| crystal | system | theory | remark | absolute IR intensity A per cell (E ∥ surface, both directions summed) [km/mol] |
|---|---|---|---|---|
| amorphous SiO₂ surface carrying 4.1 × 10¹⁴ OH/cm² | band of the bend of OH bonded to Mo and Si (one mode per cell) at the reacting site before the step O-H* + O-MoOCl3* → (O)2MoOCl2* + HCl (earlier: MoOCl4 binds at O-H and loses Cl as HCl), 1.5 nm² per periodic cell | DFT-PBEsol | not checked against measurements; one small patch, and a learned potential made the glass; rough, from few k-points | 95 |